Computed values

A (100)-oriented surface of La3Nb8O24 (lanthanum niobium oxide) (space group C2/m, monoclinic) (outermost layer a half layer of O, subsurface O) was studied in r2SCAN meta-GGA, where its vacuum work function equals 4.76 eV.